First-principles data

Cu (Fm-3m, no. 225), Sb impurity on the (111) surface, unreconstructed, with the A step (close-packed, with a square microfacet), on the vicinal (557) surface with terraces 12.4 Å wide, one Sb per 7.6 Å of step / RPBE on rescaled PBEsol geometries (remark: the same calculation in r2SCAN+rVV10 missed its lab check) / step-edge binding energy Eb (most favourable terrace site to most favourable step site, positive for attraction to the step) 0.37 eV / change in step energy per unit length on moving Sb from the terrace to the step -47 meV/Å / log10 enrichment factor of the preferred step site over the preferred terrace site from dilute-limit Boltzmann statistics at 25 °C 6.2 / log10 enrichment factor of the preferred step site over the preferred terrace site from dilute-limit Boltzmann statistics at 200 °C 3.9 / log10 enrichment factor of the preferred step site over the preferred terrace site from dilute-limit Boltzmann statistics at 400 °C 2.8
Ru (P6₃/mmc, no. 194), W impurity on the (0001) surface, unreconstructed, with the B step (close-packed, with a triangular microfacet), on the vicinal (01-19) surface with terraces 10.5 Å wide on average, between A and B steps in turn, one W per 8.1 Å of step / GGA-PBEsol (remark: the same calculation in r2SCAN+rVV10 missed its lab check) / step-edge binding energy Eb (most favourable terrace site to most favourable step site, positive for attraction to the step) 0.28 eV / change in step energy per unit length on moving W from the terrace to the step -34 meV/Å / log10 enrichment factor of the preferred step site over the preferred terrace site from dilute-limit Boltzmann statistics at 25 °C 4.7 / log10 enrichment factor of the preferred step site over the preferred terrace site from dilute-limit Boltzmann statistics at 200 °C 3.0 / log10 enrichment factor of the preferred step site over the preferred terrace site from dilute-limit Boltzmann statistics at 400 °C 2.1